Simulation summary

Compound	Space group	Theory	E_form [eV per atom]
Na₇Lu₈PtS₁₆	#1	DFT-HSE06	-1.90